First-principles data

Formula  Functional  Shortest nearest-neighbor distance across the interface [Å]  Interface dipole [eV]
film of Ag(111) on LiO(11-20), fit 3  r²SCAN+rVV10  2.45  1.24